Task: estimate the PBEsol result for Ni1 Pt1 W1 (No. 44).
Answer: phonon-limited electrical resistivity at room temperature in the lowest-resistivity direction 10.61 uOhm cm, ratio of the resistivity along the least conductive direction to that along the most conductive 3.58, phonon-limited electrical resistivity at 77 K from the Ziman formula 2.56 uOhm cm, temperature coefficient of the phonon-limited resistivity at room temperature 0.36 % per K, Drude relaxation time at room temperature 10.3 fs and plasma frequency (PBEsol) 5.32 eV

Task: estimate the PBEsol result for CaGaN (P4/nmm).
Answer: phonon-limited electrical resistivity at room temperature in the lowest-resistivity direction 9.71 uOhm cm, ratio of the resistivity along the least conductive direction to that along the most conductive 6.41, phonon-limited electrical resistivity at 77 K from the Ziman formula 2.14 uOhm cm, temperature coefficient of the phonon-limited resistivity at room temperature 0.38 % per K, Drude relaxation time at room temperature 20.8 fs and plasma frequency (PBEsol) 4.18 eV

Task: estimate the r²SCAN result for Pd3 Sr1 Zn2 (No. 191).
Answer: phonon-limited electrical resistivity at room temperature in the lowest-resistivity direction 3.52 uOhm cm, ratio of the resistivity along the least conductive direction to that along the most conductive 4.73, Ziman resistivity ρ_e-ph at T = 77 K (r²SCAN) 1.39 uOhm cm, temperature coefficient of resistivity (TCR) due to electron-phonon scattering at room temperature, calculated with r2SCAN 0.351 % per K, Drude relaxation time at room temperature (r2SCAN) 23.8 fs and Drude plasma frequency calculated with r2SCAN 5.26 eV

Task: estimate the PBEsol result for Au2 Cs1 Ga1 (No. 166).
Answer: phonon-limited electrical resistivity at room temperature in the lowest-resistivity direction 35.16 uOhm cm, ratio of the resistivity along the least conductive direction to that along the most conductive 26.19, phonon-limited electrical resistivity at 77 K from the Ziman formula 12.46 uOhm cm, temperature coefficient of the phonon-limited resistivity at room temperature 0.34 % per K, Drude relaxation time at room temperature 3.5 fs and plasma frequency (PBEsol) 5.20 eV